Simulation summary

At the HSE level, a hydrogen interstitial complexed with a hydrogen interstitial in sapphire (aluminium oxide) (charge +1, spin 1/2, about C1 symmetry, nucleus: O with 1 H at 1.76 Å and 4 Al at 1.87 to 2.01 Å, 1.76 Å from the atom with the most spin) (remark: this charge is never the stable one) shows an oxygen-17 hyperfine interaction tensor eigenvalue closest to zero of -40.5 MHz, a ¹⁷O A-tensor eigenvalue of intermediate magnitude of -40.6 MHz, a largest-magnitude principal value of the ¹⁷O hyperfine tensor of -88.6 MHz and a core-polarisation term of the isotropic ¹⁷O HFCC of 12.4 MHz.

At the HSE level, interstitial hafnium in monoclinic hafnium dioxide (charge -1, spin 1/2, about C1 symmetry, nucleus: O with 4 Hf at 2.14 to 2.28 Å, 3.55 Å from the atom with the most spin) shows an oxygen-17 hyperfine interaction tensor eigenvalue closest to zero of -1.11 MHz, a ¹⁷O A-tensor eigenvalue of intermediate magnitude of -1.48 MHz, a largest-magnitude principal value of the ¹⁷O hyperfine tensor of -12.2 MHz and a core-polarisation term of the isotropic ¹⁷O HFCC of 2.36 MHz.

At the HSE level, interstitial silicon in alpha-quartz silicon(IV) oxide [P3221, trigonal] (charge +1, spin 1/2, about C1 symmetry, nucleus: O with 3 Si at 1.74 to 1.85 Å, 1.85 Å from the atom with the most spin) (remark: the state is in doubt) shows an oxygen-17 hyperfine interaction tensor eigenvalue closest to zero of -29.9 MHz, a ¹⁷O A-tensor eigenvalue of intermediate magnitude of -31.1 MHz, a largest-magnitude principal value of the ¹⁷O hyperfine tensor of -43.9 MHz and a core-polarisation term of the isotropic ¹⁷O HFCC of 2.27 MHz.